DFT results

Q: What does r²SCAN give for Ba2Pd6InAl (C2/m)?
A: The calculated band gap is 0.00 eV.

Task: estimate the HSE06 result for Ba₃Bi₂ (I4̄2d, #122).
Answer: calculated band gap 0.33 eV